r2SCAN+rVV10 gives Po2Te3 (R-3m) a current spin polarization (I_maj − I_min)/(I_maj + I_min) of 0.00 %, a square root of the Fermi-surface average of v_F² of 15.73 10⁵ m/s, a lowest intraband plasma frequency over all polarization directions of 9.97 eV, a ρλ product of 7.2 10⁻¹⁶ Ω m², a ρλ along the best axis of 7.0 10⁻¹⁶ Ω m² and a highest ρλ among the transport axes of 7.8 10⁻¹⁶ Ω m². linear response in r2SCAN gives B2 TbAl an EPC constant λ of 0.25.